SCAN run on trigonal GeMgSe2 (space group P-3m1, No. 164) finished: harmonic mean of the directional hole effective masses = 0.778 m0
PET-OMat-S (machine-learned potential) run on orthorhombic InTi2 (space group Cmcm, No. 63), -2.25% biaxial strain in the (001) plane finished: V/N = 18 Å³/atom
HSE06 hybrid DFT run on Hf3Nb3Au2 (space group R32) finished: incompressibility = 163 GPa
HSE06+D3(BJ) run on hexagonal S4SnW (space group P-6m2, No. 187) finished: formation enthalpy = -0.5 eV/atom
PBEsol+SOC run on rhombohedral MoSe6TiV2 (space group R3, No. 146) (remark: doubtful) finished: density of states within about 0.2 eV of the Fermi energy = 0.626 states/eV per atom, highest spin magnetic moment among all atomic sites = 1.783 Bohr magnetons, maximum magnitude of the site-projected orbital moment = 0.027 Bohr magnetons
DFT (PBEsol) run on rock-salt hafnium monocarbide (space group Fm-3m, No. 225), +1.5% uniaxial strain along [110] (remark: without LO-TO splitting) finished: maximum zone-center phonon frequency (no LO-TO splitting) = 460 cm^-1
LAK run on Mo2SnS6 (space group P-3m1), on the lattice of Hf2SnS6 finished: density of states within about 0.2 eV of the Fermi energy = 0.450 states/eV per atom, spin polarisation in the vicinity of the Fermi level = 100 %, highest spin magnetic moment among all atomic sites = 1.960 Bohr magnetons
r2SCAN meta-GGA run on tetragonal CaMgS2 (space group P4/mmm, No. 123) finished: min. optical phonon freq. at Γ (imag. as negative) = 114.9 cm^-1
vdW-DF3-opt2 run on tetragonal CaS2Y (space group P4/mmm, No. 123) finished: density of states within about 0.2 eV of the Fermi energy = 0.287 states/eV per atom, Fermi-surface average of vF = 7.944 10⁵ m/s
r²SCAN+SOC run on triclinic MnPSe4 (space group P-1, No. 2) finished: density of states within about 0.4 eV of the Fermi energy = 0.279 states/eV per atom, highest spin magnetic moment among all atomic sites = 3.015 Bohr magnetons, maximum magnitude of the site-projected orbital moment = 0.024 Bohr magnetons
r2SCAN meta-GGA run on monoclinic O2S3Sb2Sr2 (space group C2/m, No. 12), -1.2% biaxial strain in the (001) plane finished: min. optical phonon freq. at Γ (imag. as negative) = -49.97 cm^-1, relative permittivity εr (electronic contribution, averaged over directions) = 7.888, mean long-wavelength refractive index = 2.809
r2SCAN meta-GGA run on cubic O6Ra2SnZr (space group Fm-3m, No. 225), +1% biaxial strain in the (001) plane finished: min. optical phonon freq. at Γ (imag. as negative) = 93.43 cm^-1, relative permittivity εr (electronic contribution, averaged over directions) = 4.389, mean long-wavelength refractive index = 2.095, birefringence n∥ − n⊥ relative to the optic axis = -0.001
DFT (PBEsol) run on rhombohedral INbO6Tl2 (space group R3m, No. 160) (remark: doubtful: the cell and its end members may not have kept one structure) finished: E_mix (ref. TlIO3 and TlNbO3, both R3m) = 71.13 meV/atom
DFT (PBEsol) run on B2NP (space group R3m) finished: a-axis lattice constant = 2.900 angstrom, length of lattice vector c = 28.54 angstrom, mass density = 3.192 g/cm³, mean distance to the closest neighbouring atom = 1.685 angstrom
HSE06 hybrid DFT run on monoclinic CMoV (space group P2/m, No. 10) finished: density of states within about 0.4 eV of the Fermi energy = 0.387 states/eV per atom, Γ-point frequency of the computational cell's topmost phonon branch = 766.0 cm^-1, E_mix (ref. CV2 and CMo2, both P-3m1) = -17.78 meV/atom
r2SCAN meta-GGA run on tetragonal FePdPt2 (space group P4/mmm, No. 123) finished: net magnetization = 1.2 μ_B/atom